Computed values

At the LAK on r2SCAN geometries level, an In atom (bonded to 5 O; 3.88 Å from the defect) at an O vacancy holding one H (charge +1; as H on metal; the missing O was bonded to 3 Ga and 1 Zn; nearest metals Ga at 2.1 Å, Zn at 2.2 Å, Ga at 2.4 Å, Ga at 2.5 Å and Ga at 3.1 Å) in low-density amorphous InGaZnO4 (5.53 g/cm³) (remark: such values missed their lab check, which had only other elements; a learned potential made the glass; the structure isn't a minimum in HSE06) shows a quadrupole coupling C_Q of ¹¹⁵In of 67 MHz.